Pb2CdSnSe4 (R-3m) by r2SCAN => mean atomic volume 27 Å³/atom
Mg3Zr (P4/mmm) by PBEsol => mean atomic volume 22 Å³/atom